- monoclinic Ga4Cd in C2/m: DFT (PBEsol) ⟨dNN⟩ (Cd site, 12-fold coordination) 3.069 angstrom
- PtPdCd in C2/m: r2SCAN meta-GGA ⟨dNN⟩ (Cd site, 12-fold coordination) 2.861 angstrom
- monoclinic LaHf2Cd3In6 in C2/m: r2SCAN meta-GGA ⟨dNN⟩ (Cd site, 12-fold coordination) 3.192 angstrom
- Pt5Cd in C2/m: r2SCAN meta-GGA ⟨dNN⟩ (Cd site, 12-fold coordination) 2.828 angstrom